crystal & space group & case & theory & calculated VBM–CBM gap [eV] \\
\hline
Li$_4$BeN$_2$ & R$\bar{3}$m, no. 166 & start: r²SCAN & GW (G0W0@r²SCAN) & 3.7 \\
LiSiBO$_4$ & P1, no. 1 & - & HSE06 with spin-orbit coupling & 8.5 \\
Cs$_3$Ba$_2$SbBr$_4$ & R$\bar{3}$m, no. 166 & - & DFT (r2SCAN) & 1.4 \\
CsNaCdO$_2$ & P2$_1$/c, no. 14 & - & DFT (r2SCAN) & 1.9 \\
KMg$_4$AsP$_2$ & R$\bar{3}$m, no. 166 & - & hybrid DFT (HSE06) & 2.0 \\
NaTlF2 & P4/mmm & - & hybrid DFT (HSE06) & 3.7 \\
Li2Cu5S5 & P3m1 & - & DFT-PBEsol & 0.0 \\
CsPO3 & P212121 & - & hybrid DFT (HSE06) & 7.3 \\